Computed values

## VSn4S10 (C2/m, No. 12), free-standing 2D crystal, layer number N = 1
PBE+D3(BJ) results
thickness between the outermost atoms: 3.038 Å
cell length a: 3.587 Å
b lattice parameter: 31.48 Å

## Mo3S4Te2, neutral missing sulfur atom (v_S) (site 3 of 4) in a sheet, 27-atom simulation cell
PBEsol results
thickness between the outermost atoms: 3.548 Å
average nearest-neighbor outward relaxation at the defect site: -0.005 Å
largest host-atom relaxation distance: 0.067 Å

## SnGeS2Se2, Ga substituting for Ge in a sheet, 25% Ga
r2SCAN results
thickness between the outermost atoms: 3.073 Å
average distance from the dopant site to its 6 nearest neighbors: 2.562 Å
ΔA_atom/A_atom: -1.294 %

## BiSbTe3, neutral Sb vacancy in a sheet, 20-atom cell
PBEsol results
remark: doubtful: the cell, or its vacuum, may be too small for this result
thickness between the outermost atoms: 7.652 Å
average nearest-neighbor outward relaxation at the defect site: 0.166 Å
largest host-atom relaxation distance: 0.820 Å

## Zr2TiSe6, neutral missing titanium atom (v_Ti) in a sheet, 36-atom simulation cell
PBE results
thickness between the outermost atoms: 3.165 Å
average nearest-neighbor outward relaxation at the defect site: 0.145 Å
largest host-atom relaxation distance: 0.177 Å

## zinc (Zn), (10-10) slab, approx. thickness 12 Å, Ga instead of the outermost Zn
PBE results
remark: doubtful
thickness between the outermost atoms: 9.945 Å

## VSnS4 (C2/m, No. 12), free-standing 2D crystal, 2 layers thick
PBE+D3(BJ) results
thickness between the outermost atoms: 8.432 Å
mean layer spacing: 5.506 Å

## GeBi2Se2Te2, neutral missing bismuth atom (v_Bi) (next to 3 Se and 3 Te) in a sheet, 28-atom simulation cell
PBE results
thickness between the outermost atoms: 10.76 Å
average nearest-neighbor outward relaxation at the defect site: -0.001 Å
largest host-atom relaxation distance: 0.599 Å

## boron phosphide (BP), neutral boron on the phosphorus site (B_P) in a sheet, 32-atom simulation cell
PBE results
thickness between the outermost atoms: 0.000 Å
average nearest-neighbor outward relaxation at the defect site: -0.127 Å
largest host-atom relaxation distance: 0.127 Å

## W2Mo2S5Se3, iodine at the selenium position (I_Se) (site 2 of 3) in a sheet, 11.1% I doping
r2SCAN results
thickness between the outermost atoms: 3.805 Å
average distance from the dopant site to its 3 nearest neighbors: 2.899 Å
ΔA_atom/A_atom: 0.612 %

## Bi4Te3Se3, neutral tellurium on the selenium site (Te_Se) (3-fold site) in a sheet, 20-atom simulation cell
PBE results
thickness between the outermost atoms: 7.571 Å
average nearest-neighbor outward relaxation at the defect site: 0.020 Å
largest host-atom relaxation distance: 0.032 Å

## molybdenum ditelluride (MoTe2), neutral missing molybdenum atom (v_Mo) in a sheet, 36-atom simulation cell
PBE results
thickness between the outermost atoms: 3.643 Å
average nearest-neighbor outward relaxation at the defect site: -0.106 Å
largest host-atom relaxation distance: 0.113 Å